Calculated properties

DFT-r2SCAN run on Si-doped InAs (F-43m, 2.8×10²⁰ cm⁻³, 1.56% of As sites substituted), regular array of uncharged dopant atoms, r2SCAN+rVV10-optimized cell of the undoped host, spin-orbit effects omitted (remark: the same calculation in HSE06 missed its lab check) finished: calculated E_g(doped) − E_g(undoped), taken between host-like band edges = -0.010 eV
HSE06 on r²SCAN geometries run on C-doped GaAs (F-43m, 8.1×10²⁰ cm⁻³, 3.7% of As sites substituted), neutral dopants arranged periodically, fixed undoped r2SCAN cell, without spin-orbit interaction (remark: this method missed its lab check) finished: calculated E_g(doped) − E_g(undoped), taken between host-like band edges = -0.254 eV